Calculated properties

Formula	Space group	System	Method	Remark	a_iso(²⁷Al) [MHz]	²⁷Al anisotropic hyperfine constant b (A∥ = a + 2b) [MHz]
wurtzite AlN	P63mc	Cl on N's site, charge -1, spin 1/2, about Cs symmetry, nucleus: Al with 4 N at 1.87 to 1.90 Å, 5.22 Å from the atom with the most spin, mean of 2 alike	PBEsol on HSE06 geometries	the isotropic part lacks core polarization	13.2	0.44
alpha-Al2O3	R-3c	C on the Al site paired with interstitial O (C_Al–O_i), charge 0, spin 1/2, about C1 symmetry, nucleus: Al with 6 O at 1.80 to 2.02 Å, 1.86 Å from the atom with the most spin	DD-PBE0 on HSE06 geometries	this charge is never the stable one; the isotropic part lacks core polarization	-12.1	0.80